DFT results

Calculations on a surface Ir atom (bonded to 9 Ir, and to S of the adsorbate; 0.1 Å above the adsorbate-free surface's top heavy atom; one of 2 alike) beside reacted SOCl2 (split into OS (on Ir) and 2 × Cl (on Ir)) on pristine Ir(111) (at a coverage of 0.98/nm²) with r2SCAN ΔSCF on r2SCAN+rVV10 geometries (remark: other products may be lower) yield an E_B(Ir 4f7/2) (E_F = 0, calibrated to one experimental line) of 60.51 eV, an Ir 4f7/2 binding energy shift relative to the substrate peak of -0.29 eV, an Ir 4f7/2 core-level shift excluding final-state screening, relative to the same line of the substrate of -0.43 eV and a final-state (screening) contribution to the Ir 4f7/2 binding energy shift from the substrate line of 0.14 eV.